| Formula | Space group | Method | Transverse sound velocity vt of the polycrystalline aggregate [km s⁻¹] | Debye temperature from elastic wave velocities [K] |
|---|---|---|---|---|
| MoRuNb2 | Pmmm | vdW-DF2 | 2.835 | 365.3 |
| AlWSrBaO6 | F-43m | PET-MAD-S 1.6 (machine-learned potential) | 3.768 | 544.3 |
| BaCa2I5Br | Cm | PET-MAD-S 1.6 (machine-learned potential) | 1.307 | 123.4 |
| AlGa4N5 | I-4 | HISS | 4.729 | 704.2 |
| GaAlIn2B2As6 | P1 | DFT (PBEsol) | 2.933 | 352.8 |
| Mg2Si2PSb3 | C2 | DFT (PBEsol) | 2.361 | 261.7 |
| Ca4Bi6O13 | Amm2 | DFT (PBEsol) | 1.957 | 258.6 |
| Al2Ga2PSb3 | Fmm2 | revPBE0+SOC | 2.881 | 317.2 |